Simulation summary

With PBEsol, we obtain for Cd3STe2 (C2) (on the lattice of Hg3STe2) a density of states within about 0.2 eV of the Fermi level of 0.030 states/eV per atom. With HISS, we obtain for rhombohedral platinum(II) sulfide (R3m) a density of states within about 0.2 eV of the Fermi level of 0.247 states/eV per atom. With r2SCAN, we obtain for monoclinic ordered ZnGa₀.₅Al₀.₅ (C2/m) (at 12 GPa) a density of states within about 0.2 eV of the Fermi level of 0.266 states/eV per atom and a mean Fermi velocity of 14.49 10⁵ m/s. Calculations on cubic CuInTiZn (F-43m) with r2SCAN (remark: doubtful: the average over energy may be far from the value at the Fermi level itself, and can even change the other way) yield a density of states within about 0.2 eV of the Fermi level of 0.541 states/eV per atom. With LDA, we obtain for Al3TiRh4 (P4/mmm) a density of states within about 0.2 eV of the Fermi level of 0.550 states/eV per atom. Calculations on tetragonal AgNi₂Y₃ (P4/mmm) with TASK yield a density of states within about 0.2 eV of the Fermi level of 0.651 states/eV per atom. With r2SCAN, we obtain for tetragonal Cd₂OTe (I-42d) (+3% biaxial strain in the (001) plane, other dimensions held) a density of states within about 0.2 eV of the Fermi level of 0.137 states/eV per atom, an energy relative to the unstrained cell of 16.87 meV/atom and a mean in-plane stress, positive in tension of 3.553 GPa. Calculations on tetragonal MoNbSi₅Ti (P4/mmm) (on the lattice of TiNbMoAl5) with r2SCAN yield a density of states within about 0.2 eV of the Fermi level of 0.958 states/eV per atom. With WC, we obtain for trigonal Ga₂MnNi₃ (P-3m1) a density of states within about 0.2 eV of the Fermi level of 0.591 states/eV per atom, a spin polarisation near the Fermi level of -24.18 % and a largest spin moment on one atom of 3.321 μB. Calculations on tetragonal CuNb₃Ru₄ (I4/mmm) with HSE06 yield a density of states within about 0.2 eV of the Fermi level of 0.182 states/eV per atom. With r2SCAN, we obtain for CrB-type yttrium monosilicide a density of states within about 0.2 eV of the Fermi level of 0.480 states/eV per atom and a mean Fermi velocity of 4.745 10⁵ m/s. Calculations on orthorhombic Ge₂Ir (Pnnm) with r2SCAN+rVV10 yield a density of states within about 0.2 eV of the Fermi level of 0.363 states/eV per atom. With r2SCAN+SOC, we obtain for orthorhombic Ir₅Ru (Cmmm) (+3% biaxial strain in the (001) plane) a density of states within about 0.2 eV of the Fermi level of 0.916 states/eV per atom. Calculations on tetragonal CCuIrY₂ (P4/mmm) (on the lattice of Y2IrAuC) with r2SCAN+SOC yield a density of states within about 0.2 eV of the Fermi level of 0.296 states/eV per atom. With PBEsol, we obtain for cubic Mg₄ScSr (F-43m) (+1.6% uniaxial strain along [110]) a density of states within about 0.2 eV of the Fermi level of 0.883 states/eV per atom, an energy relative to the unstrained cell of 1.229 meV/atom and a uniaxial stress, positive in tension of 0.858 GPa. Calculations on Ni2Ge (P63/mmc) (+0.5% biaxial strain in the (11-20) plane) with HSE06 yield a density of states within about 0.2 eV of the Fermi level of 0.416 states/eV per atom, an energy relative to the unstrained cell of 0.351 meV/atom and a mean in-plane stress, positive in tension of 1.075 GPa. Calculations on tetragonal Se₂V₃ (I4/mmm) with LDA yield a density of states within about 0.2 eV of the Fermi level of 0.632 states/eV per atom. With PBEsol, we obtain for rhombohedral ordered W₁.₅Mo₁.₅Sn₀.₅Ge₀.₅ (R3) (on the lattice of Nb3Mo3SnGe) a density of states within about 0.2 eV of the Fermi level of 0.522 states/eV per atom. Calculations on hexagonal C₂Nb₄SiZn (P-6m2) with r2SCAN yield a density of states within about 0.2 eV of the Fermi level of 0.401 states/eV per atom. Calculations on tetragonal Cu₂InW (P4/mmm) with HSE06 yield a density of states within about 0.2 eV of the Fermi level of 0.257 states/eV per atom, a mean Fermi velocity of 7.663 10⁵ m/s, a shear modulus (Hill average) of 65.33 GPa, a Young's modulus (Hill average) of 171.7 GPa, an elastic constant C11 of 272.6 GPa and an elastic constant C12 of 87.35 GPa. With PBEsol, we obtain for tetragonal AlFeMnMo (P4mm) a density of states within about 0.2 eV of the Fermi level of 0.449 states/eV per atom and a mean Fermi velocity of 2.546 10⁵ m/s. Calculations on tetragonal HfNbO₄ (I-4m2) (at 4 GPa) with WC yield a density of states within about 0.2 eV of the Fermi level of 0.796 states/eV per atom. Calculations on tetragonal CdMn₂Si (P4/mmm) with PBEsol yield a density of states within about 0.2 eV of the Fermi level of 0.579 states/eV per atom, a mean Fermi velocity of 3.650 10⁵ m/s, a spin polarisation near the Fermi level of -40.53 % and a largest spin moment on one atom of 2.247 μB. With r2SCAN+SOC, we obtain for cubic AuGaMgY (F-43m) (+1% uniaxial strain along [110]) (remark: doubtful) a density of states within about 0.2 eV of the Fermi level of 0.319 states/eV per atom and a mean Fermi velocity of 8.621 10⁵ m/s.